First-principles data

Within r2SCAN+U, F12K2NiRh3 in R-3m, rhombohedral is found to have a number of electrons in occupied 3p states per K atom of 6.0, a centroid of the occupied K 3p PDOS (EF = 0) of -14.28 eV, a number of electrons in occupied 3d states per Ni atom of 8.1, a centroid of the occupied Ni 3d PDOS (EF = 0) of -4.35 eV, a number of electrons in occupied 4d states per Rh atom of 7.2 and a centroid of the occupied Rh 4d PDOS (EF = 0) of -2.94 eV.
Within r2SCAN+rVV10, AgBa2NpSe5 in Cmc21, orthorhombic is found to have a Vzz at the Ag nucleus of 6.40 ×10²¹ V/m² and an asymmetry parameter of the electric field gradient at Ag of 0.99.
Ag6SbSn in Pmm2, orthorhombic was studied in r²SCAN, where its number of electrons in occupied 5s states per Sb atom equals 1.8, its centroid of the occupied Sb 5s PDOS (EF = 0) equals -9.56 eV, its number of electrons in occupied 5p states per Sb atom equals 3.9 and its centroid of the occupied Sb 5p PDOS (EF = 0) equals -3.53 eV.
Within r²SCAN, Ga4La3Pt2 in C2/m, monoclinic is found to have an interband part of Im ε(ω) at a photon energy of 3 eV of 10 and an interband part of Im ε(ω) at a photon energy of 5 eV of 7.8.
Pa2PuTe6Tl3 in C2/m, monoclinic was studied in r2SCAN+rVV10, where its E_f equals -0.85 eV per atom.
Within r²SCAN, In2Pd4Zn3 in C2/m, monoclinic is found to have a number of electrons in occupied 4d states per Pd atom of 9.5, a centroid of the occupied Pd 4d PDOS (EF = 0) of -3.34 eV, a number of electrons in occupied 3d states per Zn atom of 10, a centroid of the occupied Zn 3d PDOS (EF = 0) of -7.68 eV, a number of electrons in occupied 5s states per In atom of 1.3 and a centroid of the occupied In 5s PDOS (EF = 0) of -6.49 eV.
Nb6RhSn in Pm-3, cubic was studied in r²SCAN, where its magnetic moment equals 0.00 Bohr magnetons per atom.
Within r²SCAN, CuP2S6 in C2/c is found to have a magnetic moment of 0.00 Bohr magnetons per atom.
C3H4N4O in P21/c was studied in r2SCAN+rVV10, where its E_f equals -0.26 eV per atom.
C16H20N2 in P21/c, monoclinic was studied in HSE06, where its theoretical smallest direct gap equals 3.77 eV and its theoretical band gap with SOC equals 3.77 eV.
CeAmZr2O7 in Imma was studied in HSE06, where its theoretical band gap equals 2.46 eV.
Al2C2Nb3Ti in P3m1, trigonal was studied in r²SCAN, where its reflectivity (450 nm) equals 46 %, its reflectivity (550 nm) equals 43 %, its reflectivity (633 nm) equals 46 % and its reflectivity (650 nm) equals 47 %.
Within r²SCAN, FePd6Sn in P4/mmm, tetragonal is found to have a magnetic moment of 0.00 Bohr magnetons per atom.
BaGa4O7 in C2/c, monoclinic was studied in r2SCAN shifted to the HSE06 gap, where its index of refraction at 589 nm along a principal axis tilted 23° from a equals 1.74, its refractive index along the b axis at 589 nm equals 1.75 and its index of refraction at 589 nm for light polarized 37° from the c-axis equals 1.76.
Zr3NiIr2Al3 in P-62m was studied in r²SCAN, where its volume equals 16.8 Å^3/atom.
Within r2SCAN+rVV10, Bi2In2K3 in Immm, orthorhombic is found to have a real part of the relative permittivity at 633 nm of 6.4 and an imaginary permittivity ε″ at 633 nm of 9.6.